vdW-DF2 run on rhombohedral AgIn₄SbSe₈ (space group R3m, No. 160), neutral selenium vacancy (next to 3 In and 1 Sb), periodic cell with 28 atoms finished: density of electronic states g(E) within roughly 0.4 eV on either side of the Fermi level = 0.120 states/eV per atom
HSE06 run on tetragonal strontium manganese rhodium antimonide Sr₂MnRh₄Sb₃ (space group P-4m2, No. 115), bismuth-on-antimony substitution (4-fold site), 16.7% Bi doping (remark: not the ground state) finished: density of electronic states g(E) within roughly 0.4 eV on either side of the Fermi level = 0.459 states/eV per atom, spin polarization P close to the Fermi level = -10.85 %, net spin magnetisation per cell = 7.749 μ_B, maximum atom-resolved spin moment = 4.449 μ_B
HISS run on AlB2-type manganese diboride, lithium-on-manganese substitution, substituted fraction x = 1/8 (remark: not the ground state) finished: density of electronic states g(E) within roughly 0.4 eV on either side of the Fermi level = 0.178 states/eV per atom, spin polarization P close to the Fermi level = 44.87 %, net spin magnetisation per cell = 23 μ_B, maximum atom-resolved spin moment = 3.697 μ_B
r2SCAN+rVV10 run on orthorhombic Nb₃MoCoNiCu₂ (space group Pmm2, No. 25) finished: density of electronic states g(E) within roughly 0.4 eV on either side of the Fermi level = 0.804 states/eV per atom, spin polarization P close to the Fermi level = 2.84 %, maximum atom-resolved spin moment = 1.448 μ_B